Ti3CdB4 in P-6m2 / DFT (r2SCAN) / magnetization M 0.00 μB/atom
Rb2CaS2 in Ibam / r²SCAN+rVV10 / magnetization M 0.00 μB/atom
Cu₂Ge₂SiAs₄ in I-4m2, no. 119 / DFT (r2SCAN) / magnetization M 0.00 μB/atom
Cs2SnBiAs in C2/m / DFT (r2SCAN) / magnetization M 0.00 μB/atom
NaNbCl6 in R3 / r²SCAN+rVV10 / magnetization M 0.00 μB/atom
Be₂TaN₂ in P-3m1, no. 164 / DFT (r2SCAN) / magnetization M 0.00 μB/atom
RbLaCd₃Se₅ in P3m1, no. 156 / r²SCAN+rVV10 / magnetization M 0.00 μB/atom
KMgGeP₂ in C2/m, no. 12 / r²SCAN+rVV10 / magnetization M 0.00 μB/atom
Rb₂Hg₃Se₄ in Cm, no. 8 / r²SCAN+rVV10 / magnetization M 0.00 μB/atom
silver(I) selenide in Cmcm, no. 63 / hybrid DFT (HSE06) / magnetization M 0.00 μB/atom
Tl₂ThSnTe₄ in C2/m, no. 12 / r²SCAN+rVV10 / magnetization M 0.00 μB/atom
SrTaN₂ in P2₁/m, no. 11 / DFT (r2SCAN) / magnetization M 0.00 μB/atom
Na2Sr2Hg in P4/nmm / DFT (r2SCAN) / magnetization M 0.00 μB/atom
MgHfN₂ in I4₁/amd, no. 141 / hybrid DFT (HSE06) / magnetization M 0.00 μB/atom
CsGaOI₂ in Pbcm, no. 57 / DFT (r2SCAN) / magnetization M 0.00 μB/atom
lithium dititanate in Ccc2, no. 37 / DFT (r2SCAN) / magnetization M 0.00 μB/atom
SrBiSb in P2₁/m, no. 11 / r²SCAN+rVV10 / magnetization M 0.00 μB/atom
Li₄Br₃Cl in I-42m, no. 121 / r²SCAN+rVV10 / magnetization M 0.00 μB/atom
P4O6 in P21/m / r²SCAN+rVV10 / magnetization M 0.00 μB/atom
Na2CdSn in P63/mmc / r²SCAN+rVV10 / magnetization M 0.00 μB/atom
Rb₂LiAlF₆ in P6₃mc, no. 186 / DFT (r2SCAN) / magnetization M 0.00 μB/atom
BaPtSe in P2₁3, no. 198 / hybrid DFT (HSE06) / magnetization M 0.00 μB/atom
BaHCl in P4/nmm / r²SCAN+D3 / magnetization M 0.00 μB/atom
AcTe₃S in P4/nmm, no. 129 / r²SCAN+rVV10 / magnetization M 0.00 μB/atom
germylene in Pnma, no. 62 / r²SCAN+rVV10 / magnetization M 0.00 μB/atom
Ni₃FeO₄ in Fmmm, no. 69 / r²SCAN+U / magnetization M 0.00 μB/atom
Zr₃CdAl in Cmmm, no. 65 / DFT (r2SCAN) / magnetization M 0.00 μB/atom
Th2PON in P3m1 / DFT (r2SCAN) / magnetization M 0.00 μB/atom
Fe₄Al in R-3m, no. 166 / DFT (r2SCAN) / magnetization M 1.95 μB/atom
lithium tetrahydridogallate in Cmcm, no. 63 / r²SCAN+rVV10 / magnetization M 0.00 μB/atom
RbKWO₄ in C2/m, no. 12 / DFT (r2SCAN) / magnetization M 0.00 μB/atom
SrNiPbSn₃ in Cmcm, no. 63 / DFT (PBE) / magnetization M 0.00 μB/atom